Relaxed structures from a DFT study of interstitial Mn at the 90° Shockley partial in Si (Fd-3m)

They can include metastable forms and reference structures, such as a clean host or a free molecule. Learned potentials proposed many of the starting structures, and made any amorphous part.

The defect in the dipole's cell (MnSi576, net moment 3 μB), relaxed in r2SCAN:
577
Lattice="18.8433 -18.9121 -0.0004 21.0148 18.9121 -0.0003 0 0 15.3992" pbc="T T T"
Si 16.457 -12.989 0.047
Si 23.085 -12.988 0.045
Si 18.672 -12.2 0.04
Si 25.256 -12.153 0.037
Si 11.93 -9.852 0.033
Si 18.64 -9.84 -0.002
Si 14.168 -9.05 0
Si 9.706 -5.789 0.048
Si 30.717 3.388 0.043
Si 30.716 5.8 0.034
Si 32.949 6.66 0.049
Si 26.252 9.062 0.001
Si 28.493 9.857 0.032
Si 15.176 12.162 0.024
Si 21.756 12.213 0.037
Si 17.347 13 0.037
Si 23.97 13.001 0.048
Si 21.01 -16.149 0.102
Si 16.553 -15.349 0.092
Si 7.475 -6.656 0.052
Si 9.696 -3.372 0.069
Si 31.831 -2.943 0.063
Si 5.07 -2.747 0.108
Si 35.356 2.752 0.103
Si 8.646 2.899 0.129
Si 4.342 3.571 0.102
Si 17.254 15.352 0.087
Si 23.874 15.36 0.091
Si 19.429 16.161 0.094
Si 37.968 -0.393 0.176
Si 2.487 0.405 0.191
Si 35.716 0.4 0.225
Si 4.743 -0.391 0.26
Si 31.433 -0.665 0.357
Si 9.09 0.621 0.533
Si 29.262 -0.548 1.444
Si 11.358 0.63 1.424
Si 15.74 -0.396 1.69
Si 24.652 0.415 1.689
Si 26.389 -5.894 1.846
Si 13.148 -3.475 1.824
Si 19.898 -3.542 1.828
Si 26.477 -3.546 1.807
Si 28.698 -2.821 1.793
Si 15.448 -2.742 1.819
Si 22.134 -2.734 1.818
Si 22.395 -0.383 1.757
Si 18.001 0.395 1.754
Si 18.281 2.744 1.816
Si 24.955 2.757 1.823
Si 11.774 2.912 1.784
Si 27.25 3.49 1.826
Si 13.988 3.598 1.802
Si 20.516 3.552 1.829
Si 14.051 5.936 1.841
Si 15.291 -9.844 1.929
Si 21.953 -9.835 1.918
Si 28.521 -9.792 1.865
Si 17.524 -9.057 1.918
Si 24.15 -9.023 1.908
Si 30.737 -6.776 1.861
Si 17.558 -6.694 1.876
Si 24.18 -6.675 1.868
Si 13.084 -5.856 1.879
Si 19.791 -5.901 1.867
Si 20.627 5.911 1.867
Si 27.324 5.868 1.882
Si 29.585 6.623 1.947
Si 16.258 6.702 1.864
Si 22.86 6.703 1.878
Si 9.686 6.803 1.86
Si 16.283 9.045 1.903
Si 22.897 9.066 1.918
Si 11.903 9.818 1.865
Si 18.478 9.854 1.915
Si 25.128 9.85 1.931
Si 17.699 -16.141 2.021
Si 19.895 -15.346 2.018
Si 13.085 -13.031 1.98
Si 19.789 -12.989 1.971
Si 15.314 -12.217 1.966
Si 21.987 -12.191 1.963
Si 10.813 -9.03 1.958
Si 10.827 -6.624 1.96
Si 32.926 -5.993 1.957
Si 6.319 -5.886 1.982
Si 32.881 -3.665 2.004
Si 6.247 -3.513 2.021
Si 35.004 -2.76 2.024
Si 8.467 -2.648 2.03
Si 31.938 2.635 1.981
Si 5.439 2.771 2.038
Si 34.172 3.504 2.024
Si 7.567 3.664 2.041
Si 7.508 5.996 1.968
Si 29.607 9.03 1.958
Si 18.445 12.207 1.957
Si 25.107 12.221 1.968
Si 20.642 13.004 1.968
Si 20.54 15.359 2.013
Si 22.736 16.154 2.023
Si 1.418 -0.398 2.108
Si 39.027 0.412 2.101
Si 34.677 -0.407 2.183
Si 32.399 0.278 2.232
Si 5.808 0.424 2.209
Si 8.087 -0.31 2.392
Mn 30.074 0.897 3.248
Si 12.372 -0.304 3.418
Si 25.619 -0.418 3.627
Si 27.835 0.335 3.611
Si 14.665 0.406 3.591
Si 29.636 -3.732 3.741
Si 23.192 -3.537 3.748
Si 18.811 -2.752 3.749
Si 25.416 -2.764 3.729
Si 12.025 -2.647 3.74
Si 19.074 -0.4 3.687
Si 21.326 0.411 3.692
Si 14.994 2.749 3.718
Si 17.216 3.538 3.744
Si 10.772 3.76 3.734
Si 18.638 -9.843 3.847
Si 25.226 -9.819 3.837
Si 14.165 -9.055 3.849
Si 20.852 -9.049 3.838
Si 27.422 -9.042 3.792
Si 14.195 -6.672 3.808
Si 20.882 -6.692 3.797
Si 27.425 -6.721 3.776
Si 29.641 -6.04 3.776
Si 16.45 -5.905 3.795
Si 23.096 -5.89 3.788
Si 16.55 -3.541 3.75
Si 28.308 2.692 3.786
Si 21.601 2.761 3.752
Si 23.861 3.553 3.758
Si 17.322 5.895 3.784
Si 23.965 5.915 3.799
Si 10.779 6.066 3.773
Si 12.997 6.743 3.771
Si 19.536 6.7 3.796
Si 26.219 6.681 3.816
Si 13.001 9.064 3.79
Si 19.571 9.058 3.835
Si 15.201 9.832 3.833
Si 21.785 9.853 3.847
Si 16.558 -15.349 3.938
Si 16.456 -12.99 3.897
Si 23.084 -12.988 3.894
Si 18.671 -12.202 3.89
Si 25.256 -12.153 3.886
Si 11.924 -9.859 3.882
Si 7.476 -6.657 3.901
Si 9.706 -5.789 3.897
Si 9.697 -3.372 3.918
Si 31.786 -2.94 3.944
Si 30.721 3.356 3.936
Si 30.703 5.786 3.882
Si 32.943 6.648 3.899
Si 26.252 9.06 3.852
Si 28.493 9.855 3.882
Si 15.174 12.164 3.88
Si 21.756 12.212 3.887
Si 17.346 13 3.888
Si 23.971 13.001 3.898
Si 17.252 15.352 3.942
Si 23.874 15.36 3.941
Si 19.427 16.162 3.946
Si 21.009 -16.15 3.951
Si 5.07 -2.747 3.958
Si 37.961 -0.392 4.033
Si 2.486 0.405 4.041
Si 35.363 2.753 3.958
Si 8.647 2.899 3.978
Si 4.341 3.571 3.951
Si 4.742 -0.391 4.11
Si 35.707 0.403 4.102
Si 31.373 -0.683 4.361
Si 9.091 0.621 4.382
Si 11.36 0.63 5.273
Si 29.038 -0.546 5.393
Si 15.739 -0.396 5.541
Si 28.652 -2.855 5.64
Si 22.379 -0.383 5.624
Si 18 0.394 5.606
Si 24.626 0.417 5.592
Si 11.774 2.912 5.633
Si 28.52 -9.792 5.714
Si 30.738 -6.78 5.709
Si 17.558 -6.693 5.726
Si 24.167 -6.687 5.719
Si 13.084 -5.856 5.729
Si 19.791 -5.901 5.718
Si 26.373 -5.912 5.697
Si 26.443 -3.571 5.668
Si 13.148 -3.475 5.673
Si 19.897 -3.542 5.679
Si 15.448 -2.742 5.669
Si 22.132 -2.736 5.673
Si 18.281 2.742 5.665
Si 24.954 2.761 5.686
Si 27.249 3.514 5.728
Si 13.989 3.597 5.652
Si 20.515 3.551 5.681
Si 14.052 5.936 5.691
Si 20.627 5.91 5.717
Si 27.323 5.884 5.748
Si 16.258 6.701 5.713
Si 22.859 6.703 5.729
Si 9.686 6.803 5.709
Si 11.904 9.815 5.713
Si 13.089 -13.023 5.832
Si 19.787 -12.992 5.821
Si 15.316 -12.212 5.816
Si 21.985 -12.195 5.813
Si 15.293 -9.841 5.779
Si 21.948 -9.841 5.768
Si 17.525 -9.056 5.767
Si 10.813 -9.029 5.809
Si 24.144 -9.031 5.758
Si 10.827 -6.623 5.81
Si 32.92 -5.984 5.808
Si 6.32 -5.886 5.831
Si 7.508 5.996 5.817
Si 29.59 6.619 5.809
Si 16.283 9.045 5.753
Si 29.61 9.028 5.806
Si 22.897 9.066 5.768
Si 18.478 9.854 5.765
Si 25.128 9.851 5.781
Si 18.445 12.208 5.808
Si 25.108 12.221 5.817
Si 20.642 13.004 5.818
Si 17.697 -16.142 5.873
Si 19.894 -15.347 5.868
Si 32.868 -3.652 5.876
Si 6.249 -3.514 5.869
Si 34.997 -2.76 5.875
Si 8.469 -2.648 5.879
Si 31.966 2.65 5.883
Si 5.44 2.771 5.887
Si 34.188 3.518 5.871
Si 7.567 3.664 5.89
Si 20.54 15.359 5.864
Si 22.736 16.154 5.873
Si 1.417 -0.398 5.96
Si 34.632 -0.414 6.041
Si 39.025 0.411 5.955
Si 5.81 0.424 6.058
Si 8.089 -0.31 6.24
Si 32.345 0.306 6.21
Si 12.373 -0.304 7.269
Si 27.986 0.328 7.336
Si 14.666 0.405 7.442
Si 19.067 -0.4 7.543
Si 25.713 -0.389 7.485
Si 27.422 -9.045 7.642
Si 20.883 -6.69 7.648
Si 27.425 -6.725 7.624
Si 29.642 -6.045 7.622
Si 16.451 -5.903 7.646
Si 23.097 -5.885 7.639
Si 29.646 -3.74 7.581
Si 16.55 -3.54 7.601
Si 23.198 -3.529 7.602
Si 18.811 -2.752 7.601
Si 25.418 -2.736 7.582
Si 12.026 -2.647 7.59
Si 21.315 0.412 7.555
Si 14.994 2.749 7.569
Si 28.384 2.661 7.622
Si 21.596 2.762 7.606
Si 17.217 3.536 7.593
Si 23.855 3.555 7.615
Si 10.771 3.76 7.584
Si 17.323 5.892 7.632
Si 10.778 6.066 7.622
Si 12.997 6.743 7.62
Si 19.536 6.699 7.646
Si 13.001 9.063 7.639
Si 16.456 -12.99 7.747
Si 23.084 -12.989 7.744
Si 18.671 -12.201 7.739
Si 25.256 -12.155 7.736
Si 11.929 -9.852 7.733
Si 18.638 -9.841 7.697
Si 25.226 -9.821 7.687
Si 14.168 -9.05 7.7
Si 20.853 -9.048 7.688
Si 14.197 -6.669 7.659
Si 9.707 -5.788 7.747
Si 30.716 5.79 7.745
Si 23.963 5.917 7.652
Si 26.214 6.692 7.674
Si 19.572 9.057 7.684
Si 26.25 9.068 7.707
Si 15.199 9.833 7.68
Si 21.786 9.852 7.697
Si 28.494 9.855 7.731
Si 15.172 12.166 7.727
Si 21.757 12.212 7.736
Si 17.345 13.001 7.738
Si 23.972 13.001 7.747
Si 21.01 -16.15 7.801
Si 16.559 -15.349 7.791
Si 7.477 -6.657 7.75
Si 9.697 -3.372 7.768
Si 31.775 -2.885 7.806
Si 5.072 -2.747 7.807
Si 35.365 2.754 7.808
Si 8.646 2.9 7.828
Si 30.722 3.373 7.767
Si 4.342 3.57 7.801
Si 32.947 6.66 7.751
Si 17.249 15.353 7.792
Si 23.877 15.36 7.789
Si 19.425 16.161 7.796
Si 37.952 -0.393 7.883
Si 2.491 0.406 7.888
Si 35.694 0.398 7.945
Si 4.746 -0.391 7.958
Si 31.317 -0.608 8.191
Si 9.091 0.621 8.231
Si 11.358 0.63 9.122
Si 29.055 -0.606 9.152
Si 15.738 -0.396 9.394
Si 24.65 0.412 9.427
Si 26.371 -5.919 9.546
Si 26.435 -3.58 9.511
Si 13.149 -3.474 9.524
Si 19.899 -3.541 9.531
Si 28.651 -2.893 9.488
Si 15.449 -2.742 9.52
Si 22.134 -2.733 9.524
Si 22.396 -0.383 9.473
Si 17.999 0.395 9.462
Si 18.279 2.744 9.518
Si 24.963 2.756 9.531
Si 11.773 2.912 9.483
Si 27.264 3.494 9.545
Si 13.987 3.598 9.501
Si 20.513 3.552 9.534
Si 14.051 5.936 9.541
Si 15.294 -9.839 9.629
Si 21.948 -9.841 9.618
Si 28.52 -9.794 9.564
Si 17.526 -9.054 9.618
Si 24.144 -9.033 9.608
Si 30.738 -6.782 9.557
Si 17.559 -6.691 9.576
Si 24.166 -6.689 9.568
Si 13.085 -5.855 9.579
Si 19.792 -5.9 9.569
Si 20.626 5.911 9.569
Si 27.332 5.872 9.589
Si 16.258 6.698 9.56
Si 22.858 6.705 9.581
Si 9.685 6.802 9.559
Si 16.285 9.04 9.597
Si 22.896 9.067 9.619
Si 11.904 9.813 9.562
Si 18.479 9.852 9.613
Si 25.126 9.856 9.634
Si 17.701 -16.141 9.722
Si 19.896 -15.347 9.718
Si 13.092 -13.019 9.68
Si 19.788 -12.991 9.67
Si 15.318 -12.21 9.666
Si 21.985 -12.195 9.663
Si 10.814 -9.026 9.658
Si 10.828 -6.621 9.66
Si 32.919 -5.983 9.654
Si 6.32 -5.885 9.681
Si 32.862 -3.651 9.715
Si 6.248 -3.513 9.719
Si 34.992 -2.761 9.724
Si 8.469 -2.648 9.729
Si 31.959 2.653 9.722
Si 5.439 2.77 9.737
Si 34.181 3.52 9.716
Si 7.566 3.664 9.741
Si 7.507 5.996 9.668
Si 29.594 6.628 9.658
Si 29.61 9.033 9.658
Si 18.447 12.206 9.654
Si 25.107 12.224 9.669
Si 20.644 13.003 9.666
Si 20.544 15.358 9.71
Si 22.739 16.154 9.72
Si 1.423 -0.398 9.804
Si 39.034 0.412 9.795
Si 34.624 -0.414 9.889
Si 5.81 0.424 9.908
Si 32.336 0.311 10.048
Si 8.089 -0.31 10.091
Si 12.369 -0.304 11.118
Si 28.051 0.316 11.151
Si 25.754 -0.39 11.312
Si 14.661 0.406 11.291
Si 29.653 -3.744 11.437
Si 25.429 -2.734 11.429
Si 12.024 -2.646 11.44
Si 19.078 -0.399 11.394
Si 21.332 0.411 11.404
Si 14.992 2.75 11.419
Si 17.213 3.539 11.444
Si 10.772 3.76 11.434
Si 18.64 -9.84 11.547
Si 25.226 -9.821 11.537
Si 14.169 -9.048 11.55
Si 20.855 -9.046 11.538
Si 27.423 -9.045 11.492
Si 14.198 -6.667 11.509
Si 20.887 -6.687 11.498
Si 27.426 -6.725 11.475
Si 29.645 -6.048 11.473
Si 16.453 -5.902 11.496
Si 23.101 -5.883 11.489
Si 16.552 -3.539 11.452
Si 23.206 -3.526 11.451
Si 18.813 -2.751 11.452
Si 28.394 2.66 11.454
Si 21.602 2.762 11.454
Si 23.863 3.553 11.46
Si 17.321 5.895 11.483
Si 23.966 5.915 11.501
Si 10.778 6.065 11.472
Si 12.996 6.743 11.471
Si 19.534 6.701 11.496
Si 26.219 6.684 11.516
Si 13.001 9.063 11.49
Si 19.57 9.059 11.535
Si 15.203 9.823 11.524
Si 21.785 9.854 11.547
Si 16.559 -15.347 11.639
Si 16.459 -12.988 11.596
Si 23.084 -12.989 11.594
Si 18.673 -12.2 11.589
Si 25.256 -12.154 11.586
Si 11.93 -9.849 11.582
Si 7.476 -6.654 11.601
Si 9.706 -5.788 11.597
Si 9.697 -3.372 11.618
Si 30.728 3.381 11.61
Si 30.718 5.796 11.592
Si 32.949 6.664 11.599
Si 26.253 9.064 11.553
Si 28.493 9.86 11.581
Si 15.18 12.152 11.563
Si 21.756 12.213 11.586
Si 17.349 12.997 11.584
Si 23.97 13.003 11.598
Si 17.258 15.349 11.632
Si 23.875 15.361 11.64
Si 19.432 16.16 11.64
Si 21.009 -16.15 11.652
Si 31.786 -2.894 11.654
Si 5.072 -2.747 11.657
Si 37.969 -0.393 11.721
Si 2.489 0.405 11.738
Si 35.364 2.757 11.651
Si 8.646 2.899 11.678
Si 4.341 3.57 11.652
Si 4.745 -0.391 11.808
Si 35.72 0.403 11.774
Si 31.337 -0.615 12.032
Si 9.089 0.621 12.082
Si 29.081 -0.601 13.006
Si 11.357 0.63 12.974
Si 15.736 -0.396 13.241
Si 28.663 -2.886 13.342
Si 22.425 -0.383 13.318
Si 17.996 0.396 13.306
Si 24.695 0.407 13.271
Si 11.773 2.912 13.333
Si 28.52 -9.793 13.415
Si 30.74 -6.781 13.41
Si 17.562 -6.69 13.426
Si 24.169 -6.686 13.418
Si 13.085 -5.855 13.429
Si 19.795 -5.898 13.419
Si 26.375 -5.914 13.396
Si 26.445 -3.574 13.361
Si 13.147 -3.474 13.373
Si 19.905 -3.539 13.38
Si 15.447 -2.742 13.369
Si 22.142 -2.731 13.373
Si 18.278 2.745 13.365
Si 24.971 2.755 13.376
Si 27.269 3.491 13.384
Si 13.987 3.598 13.352
Si 20.513 3.553 13.379
Si 14.05 5.937 13.391
Si 20.626 5.912 13.417
Si 27.334 5.87 13.433
Si 16.257 6.702 13.413
Si 22.858 6.705 13.428
Si 9.685 6.802 13.41
Si 11.903 9.815 13.414
Si 13.095 -13.017 13.528
Si 19.788 -12.991 13.521
Si 15.321 -12.208 13.516
Si 21.985 -12.195 13.513
Si 15.296 -9.838 13.479
Si 21.949 -9.84 13.468
Si 17.528 -9.053 13.468
Si 10.814 -9.026 13.508
Si 24.145 -9.031 13.458
Si 10.828 -6.621 13.51
Si 32.932 -6.011 13.49
Si 6.319 -5.886 13.532
Si 32.893 -3.691 13.537
Si 7.507 5.996 13.518
Si 29.593 6.634 13.502
Si 16.282 9.045 13.45
Si 29.609 9.037 13.506
Si 22.896 9.067 13.467
Si 18.478 9.854 13.464
Si 25.127 9.853 13.481
Si 18.445 12.207 13.506
Si 25.107 12.222 13.517
Si 20.642 13.004 13.516
Si 17.695 -16.141 13.573
Si 19.893 -15.347 13.569
Si 6.247 -3.513 13.57
Si 35.008 -2.767 13.563
Si 8.468 -2.648 13.579
Si 39.031 0.411 13.645
Si 31.965 2.654 13.562
Si 5.439 2.771 13.587
Si 34.183 3.524 13.563
Si 7.567 3.664 13.591
Si 20.541 15.359 13.561
Si 22.737 16.154 13.572
Si 1.421 -0.397 13.656
Si 34.667 -0.416 13.711
Si 32.407 0.317 13.838
Si 5.808 0.423 13.759
Si 8.087 -0.31 13.941
Si 12.371 -0.304 14.969
Si 28.097 0.32 15.03
Si 14.663 0.406 15.141
Si 19.074 -0.4 15.234
Si 25.787 -0.389 15.174
Si 21.327 0.411 15.236
Si 27.424 -9.042 15.343
Si 20.889 -6.686 15.348
Si 27.43 -6.721 15.325
Si 29.646 -6.036 15.325
Si 16.452 -5.903 15.345
Si 23.104 -5.88 15.339
Si 29.669 -3.728 15.292
Si 16.55 -3.54 15.3
Si 23.213 -3.523 15.301
Si 18.811 -2.751 15.298
Si 25.437 -2.729 15.28
Si 12.024 -2.647 15.29
Si 14.993 2.75 15.268
Si 28.389 2.665 15.3
Si 21.599 2.762 15.298
Si 17.216 3.539 15.294
Si 23.858 3.552 15.301
Si 10.772 3.761 15.284
Si 17.322 5.895 15.333
Si 23.964 5.915 15.347
Si 10.778 6.066 15.323
Si 12.996 6.744 15.321
Si 19.535 6.701 15.346
Si 13.001 9.065 15.341
Si 25.228 -9.819 15.387
Si 20.855 -9.045 15.388
Si 14.198 -6.669 15.358
Si 26.218 6.682 15.36
Si 19.571 9.059 15.385
Si 15.201 9.83 15.381
Si 21.785 9.853 15.397
